[ωB97M-V//ωB97X-D3(BJ)] gas-phase ligand exchange Nb((CH3)3CN)(N(CH3)2)3 + SiH2Cl2 → Nb((CH3)3CN)(N(CH3)2)2Cl + SiH2ClN(CH3)2 (remark: not checked against measurements): singlet TS enthalpy relative to isolated reactants (T = 298 K) = -6.4 kJ/mol